Simulation summary

Within SevenNet-0 (machine-learned potential), Sc5CoGa4 (space group P4/mmm) is found to have a G_Hill of 15.10 GPa, a Young's modulus (Voigt–Reuss–Hill average) of 42.47 GPa, an elastic modulus C11 of 93.77 GPa, an elastic modulus C12 of 73.24 GPa, an elastic modulus C13 of 70.46 GPa and an elastic modulus C33 of 76.03 GPa. Within rVV10, FeSnPb2O6 (space group R-3) (R-3 order with 0% unlike pairs) (remark: doubtful) is found to have a cell volume per atom of 15.5 Å3/atom. Sr2V2O5 (space group Pmmm) was studied in HSE, where its total magnetic moment per atom equals 0.31 μ_B/atom. Within PET-OMat-S (machine-learned potential), VNi2Ge (space group I4/mmm) is found to have an E_form of -0.24 eV atom⁻¹.